Simulation summary

Calculations on Zr6PtSe2 [#189] with r²SCAN yield a mean Bader charge (Zr) of 0.97 e, a mean Bader charge (Pt) of -2.53 e and a mean Bader charge (Se) of -1.65 e.

Calculations on CuIrS2 [#10] with r²SCAN yield a mean Bader charge (Cu) of 0.51 e, a mean Bader charge (Ir) of 0.56 e and a mean Bader charge (S) of -0.54 e.

With r2SCAN+U, we obtain for cerium gallate (CeGaO3) [#62] a mean Bader charge (Ce) of 2.15 e, a mean Bader charge (Ga) of 2.00 e and a mean Bader charge (O) of -1.38 e.

With r²SCAN, we obtain for MgAt2O6 [#4] a mean Bader charge (Mg) of 1.77 e, a mean Bader charge (At) of 2.78 e and a mean Bader charge (O) of -1.22 e.

Calculations on CaAuSb [#186] with r²SCAN yield a mean Bader charge (Ca) of 1.46 e, a mean Bader charge (Au) of -0.94 e and a mean Bader charge (Sb) of -0.52 e.

Calculations on Co3Zn5 [#69] with r²SCAN yield a mean Bader charge (Co) of -0.12 e and a mean Bader charge (Zn) of 0.07 e.

Calculations on C7H6INO4S [#14] with r2SCAN+rVV10 yield a mean Bader charge (C) of 0.18 e, a mean Bader charge (H) of 0.29 e, a mean Bader charge (O) of -1.29 e, a mean Bader charge (N) of -1.40 e, a mean Bader charge (S) of 3.09 e and a mean Bader charge (I) of 0.52 e.

With r2SCAN+rVV10, we obtain for KZnInCl4 [#11] a mean Bader charge (K) of 0.87 e, a mean Bader charge (Zn) of 1.13 e, a mean Bader charge (In) of 0.83 e and a mean Bader charge (Cl) of -0.71 e.

Calculations on TlCoIrCl6 [C2] with r2SCAN+U+rVV10 yield a mean Bader charge (Tl) of 0.79 e, a mean Bader charge (Co) of 1.27 e, a mean Bader charge (Ir) of 1.06 e and a mean Bader charge (Cl) of -0.52 e.

Calculations on KZnScTe3 [Cmcm] with r2SCAN+rVV10 yield a mean Bader charge (K) of 0.81 e, a mean Bader charge (Zn) of 0.52 e, a mean Bader charge (Sc) of 1.71 e and a mean Bader charge (Te) of -1.01 e.

Calculations on CsKCeS3 [C2/c] with r2SCAN+rVV10 yield a mean Bader charge (Cs) of 0.82 e, a mean Bader charge (K) of 0.81 e, a mean Bader charge (Ce) of 1.92 e and a mean Bader charge (S) of -1.18 e.

Calculations on UPtGe [Imm2] with r²SCAN yield a mean Bader charge (U) of 1.61 e, a mean Bader charge (Pt) of -1.31 e and a mean Bader charge (Ge) of -0.30 e.

Calculations on Ti(AsO4)F [#15] with r²SCAN yield a mean Bader charge (Ti) of 2.47 e, a mean Bader charge (As) of 2.92 e, a mean Bader charge (O) of -1.17 e and a mean Bader charge (F) of -0.71 e.

With r2SCAN+U, we obtain for YIG (Y3Fe5O12) [#230] a mean Bader charge (Y) of 2.27 e, a mean Bader charge (Fe) of 1.84 e and a mean Bader charge (O) of -1.34 e.

With r²SCAN, we obtain for NaTlCaO3 [#11] a mean Bader charge (Na) of 0.87 e, a mean Bader charge (Tl) of 1.46 e, a mean Bader charge (Ca) of 1.55 e and a mean Bader charge (O) of -1.29 e.

With r²SCAN, we obtain for Sr2Ag3ZnGa4 [#115] a mean Bader charge (Sr) of 1.40 e, a mean Bader charge (Ag) of -0.69 e, a mean Bader charge (Zn) of -0.17 e and a mean Bader charge (Ga) of -0.14 e.

With r²SCAN, we obtain for ZrFe [#63] a mean Bader charge (Zr) of 1.23 e and a mean Bader charge (Fe) of -1.23 e.

Calculations on Li2IrGa [F-43m] with r²SCAN yield a mean Bader charge (Li) of 0.84 e, a mean Bader charge (Ir) of -1.79 e and a mean Bader charge (Ga) of 0.11 e.

Calculations on CrFeCoGe [#44] with r²SCAN yield a mean Bader charge (Cr) of 0.72 e, a mean Bader charge (Fe) of -0.17 e, a mean Bader charge (Co) of -0.30 e and a mean Bader charge (Ge) of -0.26 e.

Calculations on C3H12NNaO8P2 [#2] with r2SCAN+rVV10 yield a mean Bader charge (Na) of 0.90 e, a mean Bader charge (C) of -0.11 e, a mean Bader charge (P) of 3.61 e, a mean Bader charge (O) of -1.45 e, a mean Bader charge (N) of -1.15 e and a mean Bader charge (H) of 0.42 e.

Calculations on Na2PtH6 [#225] with r²SCAN yield a mean Bader charge (Na) of 0.87 e, a mean Bader charge (Pt) of -0.02 e and a mean Bader charge (H) of -0.29 e.

With r²SCAN, we obtain for HfRu2Zn [#123] a mean Bader charge (Hf) of 1.59 e, a mean Bader charge (Ru) of -0.90 e and a mean Bader charge (Zn) of 0.22 e.

Calculations on PtSc6Se3S2 [#12] with r²SCAN yield a mean Bader charge (Pt) of -2.22 e, a mean Bader charge (Sc) of 1.64 e, a mean Bader charge (Se) of -1.45 e and a mean Bader charge (S) of -1.63 e.

With r²SCAN, we obtain for LaRh3Ga2 [#191] a mean Bader charge (La) of 1.60 e, a mean Bader charge (Rh) of -0.76 e and a mean Bader charge (Ga) of 0.33 e.